With HSE06 hybrid DFT, we obtain for InLuSe2 (space group R3m, No. 160) (remark: without LO-TO splitting) a highest-frequency Γ mode without LO–TO splitting of 166 cm^-1.
With HSE06+BSE, we obtain for Mg2SiO4 (space group Fd-3m) (-2.4% biaxial strain in the (001) plane) a refractive index at 589 nm including excitonic effects of 1.757. When unstrained Mg2SiO4 (forsterite) is measured, the refractive index is 1.67 (at 589 nm, single value for birefringent crystal).
With PET-OMat-S (machine-learned potential), we obtain for Ti4PAsBi2 (space group P2/m, No. 10) (remark: without LO-TO splitting) a highest-frequency Γ mode without LO–TO splitting of 414 cm^-1.
With MS0, we obtain for In4YLa3S12 (space group Pm, No. 6) a volume of 23.3 A^3/atom.
Calculations on BiInF6 (space group R-3) with DFT (PBEsol) yield a formation energy per atom of -2.43 eV atom⁻¹.
With DFT (PBEsol), we obtain for ilmenite-type zinc metagermanate ((0001) in-plane biaxial strain of +1.2%) (remark: without LO-TO splitting) a highest-frequency Γ mode without LO–TO splitting of 663 cm^-1.
Calculations on hcp ruthenium metal (space group P6_3/mmc, No. 194) (uniaxially strained by -2% along [1-100]) with AM05 yield a DOS near E_F (about ±0.2 eV) of 0.760 states/eV per atom, an average v_F of 6.817 10⁵ m/s and a uniaxial tensile stress (negative in compression) of -11.84 GPa.
Calculations on Ga2HgS2Se2 (space group C2, No. 5) (+4.5% shear, axes [100] and [010]) with r2SCAN meta-GGA yield a mean distance to the closest neighbouring atom of 2.366 Å, a minimum first-shell coordination distance d_min of Se of 2.398 Å and a longest center-to-vertex distance in the Se coordination polyhedron of 2.668 Å.
With DD-RSH-CAM, we obtain for MgHfO3 (magnesium hafnate) (space group R-3, No. 148) a computed band gap E_g of 8.42 eV.
Calculations on ThK2I6 (space group P-31m, No. 162) with rVV10 yield a directional harmonic mean hole mass ⟨1/m_h*⟩⁻¹ of 0.867 m₀, a VRH shear modulus G of 3.40 GPa, a polycrystalline Young's modulus (Hill) of 9.12 GPa, a second-order elastic constant C11 of 15.53 GPa, a second-order elastic constant C12 of 7.34 GPa and a second-order elastic constant C13 of 5.48 GPa.
With r2SCAN meta-GGA, we obtain for YP5 (yttrium pentaphosphide) (space group P2_1/m, No. 11) (uniaxially strained by -1.6% along [010]) a volume of 20.3 A^3/atom.
With HSE06 hybrid DFT, we obtain for SnCd4Se5 (space group I-4) a softest optical mode frequency at q = 0 (negative if unstable) of 41.34 cm^-1.
Calculations on Sb6S3Se2Te4 (space group Cm, No. 8) with optB88-vdW (remark: doubtful: the gap is so narrow that the bands may be inverted) yield an effective mass of electrons of 0.12 m₀.
With r2SCAN+rVV10, we obtain for V10CoNi (space group C2/m) a volume of 12.5 A^3/atom.
With BEEF-vdW, we obtain for V3CN2 (space group Ima2) (on the lattice of Ta3CN2) a computed band gap E_g of 0.00 eV.
Calculations on ZnCd3STe3 (space group R3m, No. 160) with PET-OMAD-S (machine-learned potential) yield a formation energy per atom of -0.41 eV atom⁻¹.
With HSEsol, we obtain for AlPtAuMg (space group F-43m, No. 216) a DOS near E_F (about ±0.2 eV) of 0.237 states/eV per atom and an average v_F of 13.72 10⁵ m/s.
With r2SCAN+D3(BJ), we obtain for BiScSb2Se2Te4 (space group Pm, No. 6) ((010) in-plane biaxial strain of +1.5%, no out-of-plane cell relaxation) a softest optical mode frequency at q = 0 (negative if unstable) of 37.44 cm^-1.
With rSCAN, we obtain for Al4P3Sb (space group Pmm2, No. 25) (remark: doubtful: it includes the strain energy of another functional's geometry) a formation energy per atom of -0.61 eV atom⁻¹.
Calculations on Sn3TiO8 (space group C222, No. 21) with HSE06+BSE yield a ground-state direct-exciton binding energy of 0.931 eV, an E_X (lowest bright state) of 3.772 eV and a refractive index at 589 nm including excitonic effects of 2.105.
With DFT-LDA, we obtain for HgBa2O2Br2 (space group C2/m, No. 12) (remark: doubtful) a directional harmonic mean hole mass ⟨1/m_h*⟩⁻¹ of 2.862 m₀.
With r2SCAN meta-GGA, we obtain for K4CsH5 (space group C2/m, No. 12) a volume of 24.6 A^3/atom.
Calculations on Ag2KRbSe2 (space group P4mm, No. 99) with HSE06 hybrid DFT yield an effective mass of electrons of 0.20 m₀.
With MS-PBEl, we obtain for AuAgBa2Sb2 (space group Pc, No. 7) (remark: doubtful: it includes the strain energy of another functional's geometry) a BaAgSb–BaAuSb mixing energy (I41md endmembers as reference) of 1.826 meV per atom.